First-principles data

| Crystal | Space group | Functional | Remark | Result |
|---|---|---|---|---|
| tetragonal CeAsO | P4/nmm | MACE-MPA-0 (machine-learned potential) | - | K0 88 GPa |
| rhombohedral HfZr2SiO8 | R-3m | r2SCAN meta-GGA | doubtful: it includes the strain energy of another functional's geometry | ΔEf -3.23 eV per atom |